Computed values

When Ba2ScRuO6 (space group No. 225) is calculated with r²SCAN, the CBM effective mass is 0.79 mₑ. When HfZnAl2 (space group No. 123) is calculated with r²SCAN, the elastic constant C11 is 228 GPa, the elastic constant C12 is 65.3 GPa, the elastic constant C13 is 58.5 GPa, the elastic constant C33 is 225 GPa, the elastic constant C44 is 86.6 GPa and the elastic constant C66 is 95.1 GPa. When BaSr2Pt (space group No. 9) is calculated with r²SCAN, the elastic constant C46 is -3.0 GPa. When Rb2NpCl6 (space group Fm-3m) is calculated with r²SCAN+U, the chlorine 3p band centre (filled states only, valence band top at zero) is -1.71 eV. When Cs3CuHf2Te10 (space group No. 2) is calculated with r²SCAN+rVV10, the m_h* at 5° from [10−1] is 2.1 mₑ, the hole effective mass at 6° from the b axis is 3.7 mₑ and the m_h* at 12° from [101] is 6.9 mₑ. We ran r²SCAN on ZrCoGe (space group No. 129) and found that its enthalpy of formation is -0.66 eV/atom. When TlSb2Cl7 (space group No. 2) is calculated with r²SCAN+rVV10, the average Bader charge of Tl is 0.80 e, the average Bader charge of Sb is 1.70 e and the average Bader charge of Cl is -0.60 e. We ran r²SCAN on La2Zn (space group No. 139) and found that its ω_p is 3.97 eV, its rms band velocity at the Fermi level is 5.15 ×10⁵ m/s, its product of electrical resistivity ρ and carrier mean free path λ is 16.9 ×10⁻¹⁶ Ω m², its minimum plasma frequency is 3.53 eV, its highest plasma frequency ω_p in any direction is 4.17 eV and its ρλ along the most favorable axis is 15.1 ×10⁻¹⁶ Ω m². We ran r²SCAN on Pt3Cu4Au (space group No. 139) and found that its enthalpy of formation is -0.15 eV/atom. We ran r²SCAN on TmBe13 (space group No. 226) and found that its first-neighbor distance r(Be–Be) is 2.13 Å and its nearest-neighbour Tm–Be distance is 2.98 Å. When Sr8Pt2Au (space group No. 12) is calculated with r²SCAN, the calculated electronic band gap E_g with SOC included is 0.00 eV. When K5LiBr6 (space group No. 12) is calculated with r²SCAN+rVV10, the per-atom electron population of the occupied K(3p) states is 6.0, the potassium 3p band centre (filled states only, valence band top at zero) is -11.49 eV, the per-atom electron population of the occupied Br(4p) states is 5.8 and the bromine 4p band centre (filled states only, valence band top at zero) is -0.61 eV.